Relaxed structures from a DFT study of N on O's site near the interface of amorphous HfO2 on amorphous InGaZn4O7

They can include metastable forms and reference structures, such as a clean host or a free molecule. Learned potentials proposed many of the starting structures, and made any amorphous part.

A periodic cell (Ga11Hf40In11NO156Zn44, charge +3, net moment 2 μB), relaxed in r2SCAN:
263
Lattice="11 0 0 0 11 0 0 0 26.5684" pbc="T T T"
O 4.249 8.745 0.181
O 0.041 7.113 0.346
O 3.054 6.474 0.606
O 9.712 9.485 0.767
O 6.713 8.981 0.904
In 1.466 2.471 0.986
Zn 7.404 7.153 1.048
Zn 0.081 10.812 1.125
O 6.211 5.633 1.33
O 1.853 9.999 1.252
Zn 5.934 1.855 1.52
O 1.228 4.453 1.545
Zn 2.828 8.361 1.514
O 5.187 0.036 1.623
In 7.977 10.492 1.575
Zn 4.443 6.011 1.996
Zn 10.204 7.829 2.044
O 10.841 1.539 2.117
Zn 3.301 0.032 2.172
O 7.8 1.416 2.338
O 2.628 1.819 2.569
O 5.368 3.331 2.591
Zn 5.547 9.081 2.564
O 8.9 4.116 2.662
Zn 6.931 4.415 2.694
O 8.471 7.251 2.716
Ga 9.276 2.355 2.836
O 4.194 7.796 2.886
Zn 1.45 5.163 3.292
O 3.43 5.412 3.609
O 0.102 6.536 3.578
O 7.049 9.921 3.567
Zn 0.969 1.832 3.816
In 3.736 3.219 3.791
O 10.257 9.201 3.84
O 3.962 10.532 4.008
In 9.059 5.707 4.101
Zn 5.771 0.203 4.36
Zn 8.248 8.678 4.425
O 1.719 3.519 4.485
O 9.936 1.874 4.565
O 7.118 4.854 4.627
Ga 3.584 7.017 4.633
O 2.162 8.338 4.553
Ga 0.364 7.974 4.726
Zn 10.126 10.93 4.724
O 5.039 2.022 5.017
O 1.249 0.267 5.128
Ga 2.719 10.001 5.187
Zn 6.379 3.328 5.451
O 8.294 7.178 5.633
O 5.053 7.349 5.691
O 10.069 4.946 5.844
Zn 1.05 4.656 5.973
Zn 9.546 3.067 6.138
Zn 6.534 6.114 6.073
O 8.891 10.352 6.101
O 2.39 6.073 6.255
O 6.003 10.814 6.37
O 0.076 7.914 6.54
Ga 1.157 1.309 6.689
O 7.757 2.385 6.744
Zn 5.385 8.954 6.702
Zn 4.657 1.27 6.753
Ga 7.686 0.465 6.926
O 5.34 4.449 6.851
O 3.288 9.437 6.886
O 0.437 2.959 6.959
In 9.475 6.534 7.302
O 2.842 1.079 7.415
Zn 10.184 9.523 7.364
Zn 3.715 5.252 7.467
Zn 1.983 7.623 7.524
O 0.093 0.241 7.75
O 7.636 5.467 7.913
O 6.363 8.293 8.313
In 6.575 3.587 8.381
O 5.215 1.961 8.502
Ga 2.655 10.395 8.466
O 7.713 0.214 8.745
O 10.68 5.523 8.739
Zn 0.633 3.828 8.756
O 3.49 6.831 8.834
O 9.406 8.331 8.758
O 2.6 4.086 8.867
O 1.469 9.005 8.851
Zn 3.304 2.294 9.202
Zn 4.632 8.298 9.365
Ga 0.238 0.85 9.489
In 6.726 6.39 9.53
Zn 5.757 0.459 9.558
O 4.205 10.183 9.577
In 7.716 9.282 9.787
O 2.047 0.689 9.852
O 10.729 2.53 9.886
O 5.337 4.839 10
In 10.944 8.847 10.301
Zn 8.233 1.288 10.42
O 7.343 3.052 10.379
In 3.277 5.43 10.42
O 10.126 10.782 10.435
Ga 10.249 5.841 10.47
O 6.059 7.918 10.801
O 8.39 6.058 10.854
O 4.019 2.057 11.061
O 0.499 7.028 11.147
O 6.862 10.901 11.081
Zn 5.548 3.294 11.323
O 8.893 8.809 11.539
In 3.358 10.923 11.497
Zn 8.375 4.199 11.598
O 10.369 4.482 11.742
Zn 10.754 2.566 11.842
O 1.598 9.71 11.909
O 2.227 4.543 12.062
O 3.691 6.787 12.112
Zn 2.072 7.875 12.193
O 9.056 1.53 12.26
Zn 9.37 10.557 12.268
Zn 2.701 2.62 12.414
Ga 5.164 7.865 12.437
Zn 8.209 7.293 12.504
O 4.632 9.608 12.6
Zn 6.285 10.689 12.908
Zn 0.562 5.47 13.007
O 0.959 1.715 13.139
O 5.102 3.959 13.121
O 3.673 0.843 13.47
O 8.124 4.024 13.531
O 6.439 7.01 13.466
Zn 1.027 10.735 13.503
Zn 3.468 5.114 13.558
O 6.463 1.534 13.708
Ga 8.185 2.187 13.794
O 9.534 6.594 13.765
O 1.36 7.167 13.854
Zn 6.4 5.002 14.006
O 10.161 9.969 13.976
Zn 10.629 8.082 14.277
O 2.949 3.167 14.372
O 6.966 9.575 14.366
Hf 4.784 2.18 14.647
O 0.004 4.26 14.616
Zn 4.003 10.239 14.67
Hf 1.125 2.708 15.032
O 4.34 8.285 14.972
O 2.018 9.93 15.025
O 9.161 1.379 15.104
Hf 9.237 5.174 15.198
O 3.103 5.773 15.387
Hf 8.568 10.284 15.374
Hf 2.491 7.696 15.531
O 7.252 5.811 15.571
Hf 6.448 7.776 15.561
O 5.198 3.723 15.962
O 8.409 8.244 16.033
O 4.727 0.677 16.059
O 0.483 8.172 16.135
O 8.274 3.663 16.215
O 0.541 1.246 16.258
O 7.466 0.449 16.638
Hf 0.891 10.31 16.732
O 2.078 3.193 16.807
O 9.789 5.941 16.925
O 9.87 10.07 16.89
Hf 3.533 4.581 17.006
O 5.436 6.474 17.027
O 5.849 9.053 17.135
Hf 8.842 1.986 17.183
Hf 6.729 4.62 17.379
O 2.755 8.678 17.406
Hf 10.002 7.871 17.489
Hf 5.787 0.036 17.677
O 10.436 3.428 17.963
O 1.921 0.258 18.219
O 3.005 6.151 18.16
Hf 4.563 7.774 18.269
Hf 1.019 2.156 18.388
O 7.399 2.761 18.364
O 10.146 1.056 18.543
O 4.988 4.245 18.456
O 7.829 5.661 18.71
O 0.271 9.259 18.666
O 8.626 8.554 18.859
O 0.189 6.492 18.951
O 4.435 9.898 19.016
Hf 9.712 4.983 19.074
O 7.454 0.163 19.159
O 5.106 1.52 19.192
O 2.361 3.752 19.205
Hf 2.165 9.389 19.293
Hf 9.292 10.466 19.489
O 5.844 7.453 19.82
Hf 1.85 5.713 19.895
Hf 4.246 3.347 20.089
O 3.117 7.713 20.141
Hf 7.34 1.993 20.437
O 8.823 3.469 20.382
Hf 7.832 7.672 20.445
O 0.874 1.849 20.492
Hf 4.519 0.156 20.612
O 0.106 4.547 20.676
O 2.569 10.611 20.76
O 9.2 6.357 20.915
O 6.008 3.517 21.045
O 9.136 0.892 21.068
O 3.591 5.103 21.106
O 0.66 8.757 21.335
O 8.841 9.333 21.254
N 0.242 9.939 21.297
O 3.59 1.835 21.416
O 6.26 0.552 21.538
Hf 10.276 2.636 21.453
Hf 4.783 7.526 21.594
O 4.671 9.548 21.932
O 1.383 6.266 22.034
Hf 1.855 0.914 22.102
O 6.762 8.237 22.19
Hf 10.347 5.711 22.409
O 5.822 6.05 22.548
O 7.668 2.569 22.731
Hf 9.613 10.33 22.912
O 10.919 1.2 22.967
O 1.707 3.436 22.989
Hf 6.518 4.189 22.957
Hf 6.266 10.196 23.049
O 10.221 3.843 23.108
Hf 2.959 4.886 23.061
O 3.533 7.32 23.212
O 2.049 10.033 23.201
Hf 1.612 8.031 23.297
O 8.297 5.628 23.399
O 8.021 0.146 23.592
O 4.576 3.686 23.677
O 10.846 7.089 23.939
O 8.61 8.698 23.945
O 2.29 1.286 24.08
Hf 7.123 7.2 24.103
O 5.524 0.666 24.337
O 10.841 9.807 24.53
Hf 0.482 2.6 24.568
O 5.749 8.885 24.609
Hf 7.646 1.743 24.785
O 2.421 5.814 24.781
Zn 9.083 4.383 24.892
Hf 3.989 2.146 25.013
O 7.184 3.792 24.978
O 9.484 2.197 25.124
O 5.597 6.229 25.215
O 2.11 8.466 25.206
Hf 1.881 10.548 25.221
Hf 3.914 7.315 25.417
Hf 9.904 8.22 25.503
O 10.911 4.361 25.563
O 2.328 3.193 25.787
O 8.289 7.021 25.844
O 3.616 0.304 25.999
O 0.717 1.009 26.123
Hf 5.449 10.3 26.219
O 7.231 0.444 26.338
Zn 5.921 4.568 26.291
O 5.242 2.719 26.417
Hf 1.239 5.577 26.47

A periodic cell (Ga11Hf40In11NO156Zn44, charge +1), relaxed in r2SCAN:
263
Lattice="11 0 0 0 11 0 0 0 26.5684" pbc="T T T"
O 4.233 8.849 0.14
O 10.992 7.181 0.309
O 2.989 6.593 0.629
O 6.808 8.927 0.734
O 9.694 9.503 0.718
In 1.321 2.521 1.007
Zn 7.431 7.063 1.004
Zn 0.078 10.809 1.053
O 1.888 10.088 1.187
Zn 5.989 1.784 1.407
O 6.208 5.592 1.399
Zn 2.796 8.418 1.443
O 1.153 4.514 1.535
O 5.189 10.974 1.519
In 7.971 10.48 1.555
Zn 4.416 6.075 1.899
Zn 10.205 7.822 2.009
Zn 3.342 0.084 2.125
O 10.804 1.499 2.138
Zn 5.536 9.091 2.344
O 7.787 1.332 2.486
O 2.595 1.848 2.516
O 5.448 3.179 2.628
O 8.903 4.069 2.68
Zn 6.924 4.359 2.724
O 8.485 7.21 2.688
O 4.204 7.838 2.837
Ga 9.255 2.308 2.893
Zn 1.481 5.167 3.285
O 7.011 9.832 3.498
O 3.462 5.415 3.566
O 0.104 6.511 3.589
In 3.757 3.196 3.741
Zn 0.987 1.806 3.824
O 10.255 9.174 3.825
O 3.936 10.581 3.988
In 9.074 5.668 4.096
Zn 5.78 0.16 4.317
Zn 8.217 8.599 4.345
O 1.741 3.509 4.468
Ga 3.643 7.048 4.539
O 2.175 8.32 4.547
O 9.966 1.848 4.604
O 7.137 4.808 4.653
Ga 0.37 7.954 4.718
Zn 10.111 10.894 4.726
O 5.011 1.996 5.036
O 1.246 0.241 5.136
Ga 2.73 9.991 5.174
Zn 6.359 3.287 5.452
O 8.3 7.147 5.615
O 5.062 7.322 5.671
O 10.067 4.914 5.857
Zn 1.049 4.616 5.969
Zn 6.54 6.08 6.076
O 8.894 10.34 6.121
Zn 9.539 3.039 6.164
O 2.358 6.025 6.281
O 6.01 10.784 6.339
O 0.07 7.894 6.53
Ga 1.149 1.273 6.703
Zn 5.394 8.927 6.688
Zn 4.643 1.218 6.75
O 7.752 2.354 6.764
Ga 7.677 0.434 6.946
O 5.345 4.429 6.863
O 3.299 9.423 6.875
O 0.44 2.927 6.968
In 9.482 6.507 7.307
O 2.831 1.042 7.438
Zn 10.181 9.493 7.377
Zn 3.703 5.212 7.451
Zn 1.971 7.572 7.518
O 0.092 0.208 7.768
O 7.646 5.431 7.915
O 6.365 8.254 8.292
In 6.564 3.545 8.389
O 5.21 1.912 8.5
Ga 2.65 10.348 8.476
O 7.689 0.176 8.767
Zn 0.633 3.797 8.768
O 10.672 5.489 8.768
O 3.487 6.787 8.825
O 9.411 8.29 8.758
O 1.459 8.958 8.841
O 2.602 4.033 8.871
Zn 3.299 2.241 9.219
Zn 4.633 8.248 9.34
Ga 0.235 0.806 9.513
In 6.747 6.335 9.542
Zn 5.725 0.428 9.599
O 4.194 10.127 9.589
In 7.706 9.242 9.785
O 2.043 0.627 9.879
O 10.742 2.492 9.899
O 5.336 4.795 10.001
In 10.96 8.798 10.333
O 7.34 3.02 10.388
In 3.265 5.391 10.414
O 10.12 10.73 10.442
Zn 8.187 1.247 10.475
Ga 10.25 5.794 10.509
O 6.056 7.868 10.771
O 8.388 6.008 10.887
O 4.04 1.981 11.066
O 6.825 10.861 11.116
O 0.496 6.982 11.192
Zn 5.549 3.259 11.344
O 8.868 8.749 11.518
In 3.343 10.84 11.539
Zn 8.37 4.152 11.639
O 10.37 4.43 11.773
Zn 10.743 2.509 11.86
O 1.584 9.632 11.931
O 2.224 4.473 12.04
O 3.683 6.726 12.096
O 9.039 1.493 12.3
Zn 2.073 7.819 12.324
Zn 9.321 10.505 12.258
Zn 2.713 2.556 12.396
Ga 5.17 7.787 12.399
Zn 8.219 7.266 12.561
O 4.6 9.495 12.616
Zn 6.201 10.685 12.959
O 0.984 1.62 13.097
O 5.108 3.921 13.126
Zn 0.555 5.414 13.068
O 3.787 0.736 13.498
Zn 3.463 5.056 13.527
O 6.413 6.975 13.479
O 8.109 3.994 13.557
Zn 0.986 10.642 13.553
O 6.497 1.52 13.778
O 9.529 6.557 13.819
Ga 8.224 2.165 13.896
O 10.133 9.884 13.918
O 1.387 7.057 13.958
Zn 6.375 4.965 14.06
O 2.945 3.05 14.33
Zn 10.677 8.022 14.349
O 6.986 9.549 14.333
O 10.974 4.188 14.628
Hf 4.798 2.16 14.701
Zn 3.931 10.169 14.752
Hf 1.115 2.617 15.002
O 1.981 9.821 15.045
O 9.304 1.396 15.158
Hf 9.215 5.097 15.233
O 4.269 8.251 15.161
O 3.166 5.655 15.329
Hf 8.595 10.299 15.348
O 7.233 5.821 15.587
Hf 6.411 7.797 15.581
Hf 2.477 7.509 15.783
O 5.193 3.737 15.996
O 8.358 8.265 16.066
O 4.671 0.729 16.151
O 8.205 3.616 16.227
O 0.489 8.039 16.212
O 0.781 1.138 16.253
O 7.429 0.517 16.494
O 2.039 3.224 16.744
O 9.962 10.016 16.738
Hf 1.008 10.217 16.831
Hf 3.501 4.579 17.044
O 9.706 5.911 16.956
O 5.486 6.602 17.113
O 5.87 9.163 17.096
Hf 8.735 1.948 17.343
Hf 6.714 4.745 17.417
Hf 9.906 7.903 17.478
O 2.667 8.894 17.548
Hf 5.84 0.13 17.702
O 2.867 6.366 17.813
O 10.41 3.416 18.019
Hf 1.045 2.154 18.323
Hf 4.522 8 18.266
O 1.883 0.239 18.422
O 10.258 1.011 18.427
O 7.426 3.03 18.458
O 4.981 4.361 18.472
O 0.109 9.239 18.655
O 7.824 5.882 18.793
O 7.716 0.521 18.944
O 0.157 6.543 18.905
O 8.582 8.7 18.888
O 2.441 3.923 19.048
Hf 9.706 5.033 19.063
O 4.74 9.986 19.088
O 5.237 1.605 19.264
Hf 1.873 9.455 19.616
Hf 9.482 10.49 19.555
Hf 1.834 5.833 19.839
O 5.754 7.449 19.82
Hf 4.255 3.404 20.106
O 3.069 7.744 20.079
Hf 7.774 7.602 20.331
O 1.017 1.997 20.429
Hf 7.392 2.093 20.471
O 8.848 3.619 20.457
O 0.177 4.623 20.607
Hf 4.716 0.175 20.706
O 9.246 6.434 20.896
O 2.85 10.515 20.933
O 9.231 1.071 20.995
O 6.006 3.645 21.047
O 3.526 5.175 21.038
N 0.324 10.415 20.984
O 3.664 1.872 21.404
Hf 10.392 2.749 21.372
O 0.553 8.979 21.399
O 8.645 9.484 21.37
O 6.545 0.458 21.466
Hf 4.76 7.56 21.625
O 1.283 6.442 21.945
O 4.992 9.52 21.932
Hf 1.904 0.907 22.018
O 6.835 7.876 22.181
Hf 10.364 5.75 22.363
Hf 9.982 10.499 22.638
O 7.563 2.54 22.725
O 5.396 5.977 22.792
O 10.991 1.366 22.908
Hf 6.8 9.971 22.92
O 10.194 3.89 23.05
Hf 6.492 4.18 22.993
O 1.729 3.727 23.073
Hf 3.087 5.096 23.055
O 3.331 7.47 23.119
Hf 1.399 8.199 23.236
O 2.005 10.165 23.236
O 8.079 5.557 23.317
O 8.412 0.187 23.55
O 4.535 3.671 23.706
O 10.684 7.09 23.916
O 2.239 1.429 24.039
O 5.95 0.333 24.243
Hf 6.957 7.065 24.216
O 8.168 8.735 24.268
O 10.792 9.643 24.34
Hf 0.443 2.759 24.495
O 5.561 8.697 24.503
Hf 7.726 1.679 24.691
O 2.471 5.884 24.816
O 7.141 3.73 25.021
Zn 8.963 4.587 25.04
O 9.527 2.289 25.128
Hf 3.792 2.357 25.058
O 2.056 8.553 25.183
Hf 1.964 10.627 25.224
Hf 3.878 7.469 25.315
O 5.487 6.213 25.422
Hf 9.759 8.217 25.441
O 10.854 4.513 25.512
O 3.757 0.365 25.764
O 8.347 6.664 25.804
O 2.212 3.32 25.851
Hf 5.552 10.275 26.02
O 0.738 1.023 26.113
Zn 5.877 4.518 26.34
O 7.219 0.593 26.437
Hf 1.225 5.654 26.446
O 5.085 2.753 26.478

A periodic cell (Ga11Hf40In11NO156Zn44, charge +2, net moment 1 μB), relaxed in r2SCAN:
263
Lattice="11 0 0 0 11 0 0 0 26.5684" pbc="T T T"
O 4.264 8.779 0.164
O 0.01 7.16 0.321
O 3.034 6.54 0.615
O 9.72 9.511 0.735
O 6.753 8.971 0.852
In 1.471 2.497 0.972
Zn 7.412 7.131 1.026
Zn 0.097 10.83 1.093
O 6.213 5.622 1.343
O 1.871 10.036 1.262
Zn 5.958 1.84 1.498
O 1.229 4.484 1.525
Zn 2.834 8.394 1.493
O 5.205 0.022 1.585
In 7.988 10.496 1.558
Zn 4.44 6.046 1.96
Zn 10.201 7.843 2.022
O 10.857 1.553 2.105
Zn 3.33 0.053 2.159
O 7.816 1.409 2.348
Zn 5.557 9.094 2.489
O 2.638 1.835 2.554
O 5.4 3.292 2.608
O 8.91 4.115 2.664
Zn 6.936 4.407 2.701
O 8.477 7.246 2.705
Ga 9.29 2.354 2.833
O 4.211 7.818 2.876
Zn 1.464 5.166 3.281
O 7.052 9.909 3.546
O 3.446 5.418 3.588
O 0.106 6.53 3.575
Zn 0.985 1.823 3.808
In 3.75 3.22 3.783
O 10.257 9.196 3.836
O 3.961 10.55 4.007
In 9.069 5.701 4.1
Zn 5.778 0.185 4.359
Zn 8.242 8.655 4.398
O 1.728 3.52 4.473
O 2.169 8.333 4.549
O 9.947 1.866 4.561
O 7.131 4.838 4.636
Ga 3.604 7.025 4.607
Ga 0.368 7.968 4.719
Zn 10.118 10.921 4.729
O 5.035 2.011 5.028
O 1.252 0.262 5.13
Ga 2.724 9.998 5.183
Zn 6.381 3.312 5.453
O 8.301 7.169 5.628
O 5.06 7.336 5.688
O 10.071 4.936 5.85
Zn 1.052 4.642 5.967
Zn 9.545 3.054 6.137
Zn 6.541 6.1 6.078
O 8.898 10.349 6.12
O 2.389 6.054 6.249
O 6.008 10.8 6.368
O 0.078 7.9 6.533
Ga 1.156 1.293 6.698
Zn 5.391 8.941 6.699
Zn 4.651 1.249 6.757
O 7.759 2.369 6.754
Ga 7.685 0.45 6.948
O 5.343 4.433 6.854
O 3.288 9.427 6.883
O 0.438 2.945 6.956
In 9.481 6.521 7.312
O 2.837 1.059 7.433
Zn 10.192 9.504 7.379
Zn 3.711 5.229 7.46
Zn 1.98 7.601 7.515
O 0.096 0.225 7.759
O 7.639 5.446 7.912
O 6.365 8.269 8.303
In 6.566 3.562 8.389
O 5.212 1.933 8.506
Ga 2.647 10.367 8.476
O 7.697 0.195 8.768
Zn 0.624 3.807 8.761
O 10.673 5.503 8.765
O 3.479 6.803 8.822
O 9.412 8.305 8.76
O 1.455 8.977 8.844
O 2.596 4.053 8.86
Zn 3.295 2.261 9.218
Zn 4.629 8.263 9.345
Ga 0.23 0.819 9.506
In 6.738 6.353 9.539
Zn 5.724 0.44 9.592
O 4.191 10.142 9.591
In 7.709 9.257 9.785
O 2.039 0.646 9.873
O 10.735 2.504 9.893
O 5.327 4.812 9.997
In 10.959 8.81 10.332
O 7.333 3.036 10.389
In 3.255 5.404 10.412
O 10.12 10.74 10.44
Zn 8.186 1.263 10.461
Ga 10.246 5.809 10.504
O 6.048 7.881 10.779
O 8.383 6.024 10.879
O 4.029 2.001 11.063
O 6.822 10.869 11.109
O 0.494 6.992 11.193
Zn 5.538 3.273 11.336
O 8.865 8.766 11.527
In 3.338 10.855 11.529
Zn 8.365 4.169 11.631
O 10.361 4.444 11.768
Zn 10.742 2.526 11.852
O 1.576 9.647 11.929
O 2.217 4.483 12.042
O 3.674 6.733 12.101
O 9.036 1.504 12.282
Zn 2.068 7.834 12.316
Zn 9.327 10.52 12.256
Zn 2.703 2.563 12.402
Ga 5.158 7.797 12.4
Zn 8.205 7.273 12.546
O 4.584 9.506 12.631
Zn 6.2 10.68 12.942
O 0.965 1.644 13.111
O 5.101 3.926 13.127
Zn 0.561 5.421 13.052
O 3.75 0.756 13.483
Zn 3.46 5.063 13.526
O 6.404 6.985 13.481
Zn 0.982 10.669 13.537
O 8.107 4.002 13.555
O 6.478 1.516 13.759
O 9.52 6.568 13.803
Ga 8.2 2.169 13.853
O 10.122 9.911 13.937
O 1.376 7.075 13.954
Zn 6.372 4.97 14.052
O 2.939 3.068 14.342
Zn 10.658 8.04 14.314
O 6.944 9.561 14.355
O 10.979 4.205 14.628
Hf 4.783 2.153 14.687
Zn 3.927 10.167 14.73
Hf 1.111 2.637 15.014
O 1.972 9.857 15.038
O 9.238 1.4 15.144
Hf 9.219 5.118 15.218
O 4.25 8.241 15.165
O 3.141 5.653 15.336
Hf 8.562 10.308 15.347
O 7.232 5.816 15.582
Hf 6.406 7.786 15.574
Hf 2.457 7.513 15.764
O 5.186 3.719 15.997
O 8.362 8.259 16.033
O 4.661 0.698 16.121
O 8.218 3.645 16.243
O 0.459 8.086 16.185
O 0.68 1.167 16.257
O 7.413 0.509 16.539
O 2.054 3.186 16.771
O 9.897 10.057 16.79
Hf 0.951 10.235 16.787
O 9.733 5.922 16.942
Hf 3.502 4.561 17.031
O 5.485 6.567 17.1
O 5.856 9.132 17.109
Hf 8.74 1.968 17.291
Hf 6.713 4.72 17.416
Hf 9.889 7.894 17.454
O 2.634 8.851 17.534
Hf 5.799 0.099 17.692
O 2.884 6.332 17.847
O 10.419 3.432 17.982
Hf 1.015 2.143 18.344
Hf 4.52 7.94 18.255
O 1.831 0.225 18.368
O 7.383 2.931 18.437
O 10.193 1.056 18.484
O 4.97 4.349 18.478
O 0.09 9.228 18.65
O 7.833 5.806 18.775
O 8.537 8.654 18.834
O 0.184 6.514 18.928
O 7.621 0.394 19.026
O 2.416 3.885 19.094
Hf 9.72 5.012 19.065
O 4.629 9.948 19.065
O 5.147 1.573 19.229
Hf 1.891 9.388 19.511
Hf 9.4 10.472 19.508
O 5.78 7.456 19.805
Hf 1.838 5.782 19.86
Hf 4.256 3.382 20.098
O 3.082 7.71 20.089
O 8.859 3.531 20.417
Hf 7.794 7.636 20.353
O 0.955 1.93 20.466
Hf 7.379 2.046 20.472
O 0.153 4.592 20.646
Hf 4.602 0.162 20.656
O 2.682 10.598 20.827
O 9.235 6.414 20.895
O 6.015 3.584 21.037
O 9.215 0.958 21.051
O 3.561 5.14 21.083
N 0.246 10.124 21.132
O 0.683 8.841 21.335
O 8.785 9.385 21.261
O 3.635 1.867 21.43
Hf 10.349 2.688 21.429
O 6.401 0.486 21.5
Hf 4.764 7.548 21.593
O 1.348 6.348 21.997
O 4.796 9.548 21.958
Hf 1.896 0.934 22.077
O 6.79 8.102 22.152
Hf 10.359 5.749 22.377
O 5.646 6.033 22.642
O 7.637 2.583 22.708
Hf 9.749 10.394 22.797
O 10.97 1.271 22.955
O 1.73 3.546 23.011
Hf 6.521 4.211 22.958
Hf 6.51 10.099 23.013
O 10.226 3.885 23.088
Hf 3.026 4.962 23.066
O 3.449 7.379 23.182
O 2.077 10.089 23.204
O 8.223 5.618 23.342
Hf 1.527 8.113 23.256
O 8.168 0.224 23.55
O 4.583 3.682 23.679
O 10.781 7.105 23.928
O 8.454 8.777 23.991
O 2.313 1.338 24.053
Hf 7.079 7.162 24.122
O 5.642 0.615 24.306
O 10.863 9.757 24.43
Hf 0.52 2.654 24.545
O 5.721 8.856 24.56
Hf 7.671 1.74 24.753
O 2.452 5.828 24.808
Zn 9.093 4.38 24.871
Hf 4.013 2.153 24.988
O 7.185 3.798 24.972
O 9.509 2.26 25.11
O 2.088 8.502 25.195
Hf 1.911 10.576 25.198
O 5.564 6.244 25.275
Hf 3.893 7.376 25.378
O 10.939 4.407 25.543
Hf 9.845 8.246 25.457
O 2.369 3.184 25.791
O 8.299 6.953 25.816
O 3.659 0.299 25.939
O 0.731 1.018 26.097
Hf 5.492 10.304 26.144
O 7.266 0.456 26.335
Zn 5.918 4.561 26.29
O 5.253 2.71 26.416
Hf 1.233 5.638 26.465
